Simulation summary

Calculations on a large single-layer 2D island on the (100) terrace of Rh (Fm-3m, #225) (unreconstructed, Wulff construction at 0 K using steps along [010] and [011]) with PBEsol (remark: the same calculation in r2SCAN+rVV10 missed its lab check) yield a ratio of maximum to minimum island width of 1.41, an island perimeter fraction of [010]-oriented steps of 0.0 % and an island perimeter fraction of [011]-oriented steps of 100 %.
With RPBE on rescaled PBEsol geometries, we obtain for a large single-layer 2D island on the (111) terrace of Cu (Fm-3m, #225) (non-reconstructed, 0 K Wulff construction using close-packed step edges of type A ((100)-like microfacet) and type B ((111)-like microfacet) plus the open edge running along [11-2]) (remark: the same calculation in r2SCAN+rVV10 missed its lab check) a ratio of maximum to minimum island width of 1.15, a fraction of the island perimeter made up of A steps of 44 %, a fraction of the island perimeter occupied by B steps of 56 % and a fraction of the island perimeter made up of open steps along [11-2] of 0.0 %.
With r2SCAN+rVV10 on rescaled PBEsol geometries, we obtain for a large single-layer 2D island on the (111) terrace of Al (Fm-3m, #225) (non-reconstructed, 0 K Wulff construction using close-packed step edges of type A ((100)-like microfacet) and type B ((111)-like microfacet) plus the open edge running along [11-2]) (remark: this method missed its lab check; not converged with the slab's thickness or the k-mesh) a ratio of maximum to minimum island width of 1.07, a fraction of the island perimeter made up of A steps of 32 %, a fraction of the island perimeter occupied by B steps of 35 % and a fraction of the island perimeter made up of open steps along [11-2] of 32 %.
Calculations on a large monolayer island on the (110) surface of W (Im-3m) (unreconstructed, Wulff shape at 0 K from the step along [1-10], the step along [1-11] and the step along [001]) with LDA on rescaled PBEsol geometries (remark: the same calculation in r2SCAN+rVV10 missed its lab check) yield a ratio of maximum to minimum island width of 1.43, an island perimeter fraction of [1-10]-oriented steps of 7 %, an island perimeter fraction of [1-11]-oriented steps of 82 % and an island perimeter fraction of [001]-oriented steps of 12 %.
Calculations on a large single-layer 2D island on the (10-10) terrace of Ru (P6_3/mmc, #194) (unreconstructed, Wulff construction at 0 K using steps along [-12-10] and [0001]) with PBEsol (remark: the same calculation in r2SCAN+rVV10 missed its lab check) yield a ratio of maximum to minimum island width of 2.81, an island perimeter fraction of [-12-10]-oriented steps of 72 % and an island perimeter fraction of [0001]-oriented steps of 28 %.
Calculations on a large single-layer 2D island on the (111) terrace of intermetallic Al3Sc (L12 structure, unreconstructed, Wulff shape at 0 K from the A step (close-packed, with a square microfacet), the B step (close-packed, with a triangular microfacet) and the open step along [11-2]) with LDA on rescaled PBEsol geometries (remark: the same calculation in r2SCAN+rVV10 missed its lab check) yield a ratio of maximum to minimum island width of 1.15, a fraction of the island perimeter made up of A steps of 56 %, a fraction of the island perimeter occupied by B steps of 44 % and a fraction of the island perimeter made up of open steps along [11-2] of 0.0 %.
With PBEsol, we obtain for a large monolayer island on the Al-ended (100) surface of intermetallic NiAl (Pm-3m, #221) (unreconstructed, Wulff construction at 0 K using steps along [010] and [011]) (remark: the same calculation in r2SCAN+rVV10 missed its lab check; not converged with the slab's thickness or the k-mesh; sensitive to numerical error, as the lowest step costs so little) a ratio of maximum to minimum island width of 1.41, an island perimeter fraction of [010]-oriented steps of 100 % and an island perimeter fraction of [011]-oriented steps of 0.0 %.
With PBEsol, we obtain for a large single-layer 2D island on the (111) terrace of Ir (Fm-3m, #225) (non-reconstructed, 0 K Wulff construction using close-packed step edges of type A ((100)-like microfacet) and type B ((111)-like microfacet) plus the open edge running along [11-2]) (remark: the same calculation in r2SCAN+rVV10 missed its lab check) a ratio of maximum to minimum island width of 1.15, a fraction of the island perimeter made up of A steps of 41 %, a fraction of the island perimeter occupied by B steps of 59 % and a fraction of the island perimeter made up of open steps along [11-2] of 0.0 %.